GGA-PBEsol predicts that tetragonal SnSiS4 (I-4) has a bulk modulus of 19 GPa.

DFT-LDA predicts that cubic IrPtAl2 intermetallic (Fm-3m) (remark: without LO-TO splitting) has a highest zone-center phonon of 327 cm⁻¹.

r²SCAN predicts that Rb2ScInI4Br2 (P-1) has a mean electronic relative permittivity of 4.002 and a long-wavelength refractive index (mean over directions) of 2.001.

PET-MAD-S 1.6 (machine-learned potential) gives AgCu5 (P4/mmm) (at 20 GPa) a volume of 11.1 Å³ per atom.